[r2SCAN] a-InGaZnO4 cooled at a rate of 3 × 10¹² K/s, nearest metal to an H on metal at an O vacancy holding one H (charge +1) (remark: such values missed their lab check; a learned potential made the glass; some sites include a lasting rearrangement of the glass): max abs(C_Q) of ⁷¹Ga for 10 sites with Ga as that atom = 21.8 MHz, std. dev. (1σ) of abs(C_Q) for ⁷¹Ga over 10 sites where the atom is Ga = 3.8 MHz
[LAK on r2SCAN geometries] amorphous In-Ga-Zn oxide (In:Ga:Zn = 3:2:1), nearest metal to an H on metal at an O vacancy holding one H (charge -1; with two electrons trapped on metals) (remark: such values missed their lab check; a learned potential made the glass; most sites may ionize in a larger cell; some sites include a lasting rearrangement of the glass; most sites are probably less stable than at charge +1): max abs(C_Q) of ⁷¹Ga for 15 sites with Ga as that atom = 37.8 MHz, std. dev. (1σ) of abs(C_Q) for ⁷¹Ga over 15 sites where the atom is Ga = 7.6 MHz, site-averaged size of the nuclear quadrupole coupling constant C_Q of ⁷¹Ga over 7 sites with 3 O and 1 H neighbors = 22.7 MHz, site-averaged size of the nuclear quadrupole coupling constant C_Q of ⁷¹Ga over 8 sites with 4 O and 1 H neighbors = 20.8 MHz